Computed values

Formula, Case, Method, Result
reaction RhCp(CO)2* → Rh(cyclo[CCHCHCHCH])(CO)2* + H* on Rh(111) precovered with 10.2 O per nm², supercell area of 1.57 nm², rev-vdW-DF2, "r(C···H) of the scissile bond in the transition structure 1.65 Å; ν‡ (magnitude of the imaginary frequency, fixed slab) 762 cm-1; Bader charge on the adsorbate in the transition state (net) 0.24 e; change in forward activation energy on including zero-point energy -0.17 eV"
cyclo[CCHCHCHCHCH](ads) + O(ads) → cyclo[CCCHCHCHCH](ads) + OH(ads) on Ir(111), -, rev-vdW-DF2, "r(C···H) of the scissile bond in the transition structure 2.31 Å; TS H···O distance (bond formation) 0.98 Å; ν‡ (magnitude of the imaginary frequency, fixed slab) 162 cm-1; Bader charge on the adsorbate in the transition state (net) -0.76 e; change in forward activation energy on including zero-point energy -0.04 eV"
the reaction CH3C(CH2)C(CH3)CH3* → dmbd* + H* on Ru(10-11), "dmbd: 2,3-dimethylbutadiene", rev-vdW-DF2, "r(C···H) of the scissile bond in the transition structure 1.43 Å; ν‡ (magnitude of the imaginary frequency, fixed slab) 638 cm-1; Bader charge on the adsorbate in the transition state (net) -0.41 e; change in forward activation energy on including zero-point energy -0.12 eV"
elementary step cyclo[C(CHCH3)CHCHCHCH]* → cyclo[C(CHCH2)CHCHCHCH]* + H* on the Mo(110) surface, -, rev-vdW-DF2, "r(C···H) of the scissile bond in the transition structure 1.51 Å; ν‡ (magnitude of the imaginary frequency, fixed slab) 934 cm-1; Bader charge on the adsorbate in the transition state (net) -1.39 e; change in forward activation energy on including zero-point energy -0.15 eV"
reaction Cu(P(CH3)3)(acac)* + O* → Cu(CH3C(O)CHC(CH2)O)(P(CH3)3)* + OH* on Cu(111), acac: acetylacetonate, rev-vdW-DF2, "r(C···H) of the scissile bond in the transition structure 1.42 Å; TS H···O distance (bond formation) 1.20 Å; ν‡ (magnitude of the imaginary frequency, fixed slab) 1107 cm-1; Bader charge on the adsorbate in the transition state (net) -0.97 e; change in forward activation energy on including zero-point energy -0.14 eV"
the reaction Ru(EtCp)* → Ru(cyclo[C(CHCH3)CHCHCHCH])* + H* on Ru/Si-terminated CsCl-type RuSi(110), -, rev-vdW-DF2, "r(C···H) of the scissile bond in the transition structure 1.94 Å; ν‡ (magnitude of the imaginary frequency, fixed slab) 161 cm-1; Bader charge on the adsorbate in the transition state (net) -0.44 e; change in forward activation energy on including zero-point energy -0.19 eV"
the reaction CH3C(CH2)N* → CH3C(CH)N* + H* on Ni(111), -, rev-vdW-DF2, "r(C···H) of the scissile bond in the transition structure 1.72 Å; ν‡ (magnitude of the imaginary frequency, fixed slab) 833 cm-1; Bader charge on the adsorbate in the transition state (net) -0.84 e; change in forward activation energy on including zero-point energy -0.16 eV"
the reaction CHCHC(CHC)CHCH* → CHCHC(CHC)CHC* + H* on Co(0001), -, rev-vdW-DF2, "r(C···H) of the scissile bond in the transition structure 1.69 Å; ν‡ (magnitude of the imaginary frequency, fixed slab) 744 cm-1; Bader charge on the adsorbate in the transition state (net) -1.57 e; change in forward activation energy on including zero-point energy -0.12 eV"